DFT results

Formula, Space group, System, Theory, Remark, Minimum optical phonon frequency ω_min at the Γ point (imaginary modes negative) [1/cm]
Sc2Te3, -, "2D sheet, ε_xx = +2%, other strain components zero, x ∥ shortest lattice vector", PET-MAD-S 1.6 (machine-learned potential), -, 44.79
hexagonal HfTiB4, "P6/mmm, no. 191", -, WC, -, 226.4
rhombohedral NiClI, "R3m, no. 160", under 1 GPa, DFT-LDA, -, 118.3
Pb2HfNbO6, P4/mmm, -, SevenNet-0 (machine-learned potential), -, -81.17
tetragonal Ba2ZrPbO6, "P4/mmm, no. 123", -, WC, -, -72.45
tetragonal GeCS4, "I-4, no. 82", -, MACE-MPA-0 (machine-learned potential), -, 100.4
trigonal Cd5ZnS5Se, "P31m, no. 157", -, PET-OMat-S (machine-learned potential), -, 44.68
trigonal Ti4Al2CP, "P-3m1, no. 164", -, MACE-MPA-0 (machine-learned potential), -, 96.23
cubic VO2, "Fm-3m, no. 225", -, DFT (PBE), doubtful, -69.21
pyrite-type MgTe2, Pa-3, "+3% biaxial strain in the (111) plane, other dimensions held", DFT (PBEsol), -, 52.37
tetragonal Ca2ZrPbO6, "P4/mmm, no. 123", -, SevenNet-l3i5 (machine-learned potential), -, -173.5
GaSe, -, "2D sheet, ε_xx = +1.5%, other strain components zero, x ∥ shortest lattice vector", PET-OMAD-S (machine-learned potential), -, 48.08
hexagonal diamond Sn, P63/mmc, -, MACE-MPA-0 (machine-learned potential), -, 38.47
monoclinic YGaInN3, "Cm, no. 8", -, PET-OMAD-S (machine-learned potential), -, 105.4
La4SbAs3, Pm-3m, -, DFT (PBE), "doubtful: the k-mesh, or the interpolation on it, may be too coarse", 54.89
trigonal TiZrS4, "P3m1, no. 156", -, PBE+D3(BJ), -, 20.26